ScGeTe in P4/nmm by optB88-vdW → DOS within ~0.2 eV of E<sub>F</sub> 0.517 states/eV per atom
NbW in Fd-3m by LDA (VWN) → DOS within ~0.2 eV of E<sub>F</sub> 0.669 states/eV per atom, Fermi velocity averaged over the Fermi surface 7.116 10⁵ m/s